crystal  theory  remark  per-path rate constant for adatom hopping on the terrace at 25 °C [s⁻¹]  per-path rate constant for adatom hopping on the terrace at 100 °C [s⁻¹]  per-path rate constant for adatom hopping on the terrace at 250 °C [s⁻¹]
single Rh adatom at a B-type step on Rh(111) with 50% Bi in the edge row, at every other site  transition-state theory on r²SCAN+rVV10 with PBEsol's prefactor  this method missed its lab check on barriers; the slab's magnetism may be an artefact; the added element's arrangement is assumed  2.6e+09  9.9e+09  4.6e+10